| Compound | System | Functional | Shortest non-bonded adsorbate P to surface H distance [Å] | Largest change in P–H bond distance upon adsorption [Å] |
|---|---|---|---|---|
| PH$_{3}$ adsorbed on hydroxylated α-Al$_{2}$O$_{3}$(0001), with 5.1 terminal OH and 5.1 bridging OH per nm² | coverage 0.73 × 10¹⁴ cm⁻², molecular state | r²SCAN+rVV10 | 2.24 | -0.007 |